DFT results

Within r2SCAN, Al2TeO6 (R3) is found to have an incompressibility of 164 GPa.
Within r2SCAN, Ag3Sb (Pmmn) is found to have an incompressibility of 84 GPa.